## tetragonal TaRh2Zn in No. 139
r2SCAN meta-GGA results
phonon-limited in-plane resistivity ρ_ab at room temperature: 40.25 μΩ·cm
ρ_c (phonon-limited, 300 K): 5.952 μΩ·cm
dimensionless electron–phonon coupling λ_el-ph: 0.255
electron mean free path (EMFP) at room temperature: 12.30 nm

## orthorhombic Hf3VSi4 in No. 47
PET-OMat-S (machine-learned potential) results
E_f: -0.4 eV atom⁻¹